{"formula": "P at the Σ3 (110) twist grain boundary in bcc Mo", "case": "one solute atom per 0.84 nm²", "xc": "r2SCAN", "remark": "only its sign was checked against measurements", "Rice-Wang change in work of separation per solute atom, solute left in its as-cleaved position (negative if embrittling) [eV]": -1.59, "ΔW_sep (solute at its as-cleaved surface site) [J m⁻²]": -0.30}